At the r2SCAN with hybrid band edges level, a film of a-Zr₀.₉Si₀.₁O₂ on GaN (remark: a learned potential made the glass) shows a VBO (barrier for holes) of 1.16 eV.